Simulation summary

| Formula | System | Theory | Remark | Bader charge on the reacting Si in the TS [e] | Bader charge on the reacting O in the TS [e] | Bader charge on the reacting F in the TS [e] | Bader charge on the reacting H in the TS [e] |
|---|---|---|---|---|---|---|---|
| amorphous SiO₂ surface bearing 1.4 free OH groups per square nanometer | etch step (*O)3SiF + HF(g) → (*O)2SiF2 + *OH (HF breaking the Si-O back bond), fourfold-coordinated Si, initially 1.58 Å from F and 1.62/1.64/1.66 Å from its O neighbors, 1.66 Å bond dissociates, 1.45 nm² simulation cell | r2SCAN+rVV10 | one patch of a glass that a learned potential made; one site of one small amorphous model; the surface is metastable, as it has a lower form; charges from the smooth valence density | 3.24 | -1.54 | -0.80 | 0.69 |